DFT results

Q: What does BEEF-vdW give for a (110) film of ZnPd2Sc3 (~9 Å thick)?
A: The calculated band gap is 0.0 eV.